Calculated properties

We ran r2SCAN meta-GGA on cubic Zr₂RuRh in Fm3̄m, #225 and found that its volume is 17.5 Å³ per atom.

We ran DFT (PBEsol) on monoclinic CsKPdO₂ in C2/m, #12 and found that its volume is 18.0 Å³ per atom.

We ran DFT (PBEsol) on monoclinic FrAgCu₂Se₂ in C2/m, #12 and found that its volume is 30.7 Å³ per atom.

We ran r2SCAN meta-GGA on Sc2SSe2 in C2/m and found that its volume is 23.1 Å³ per atom.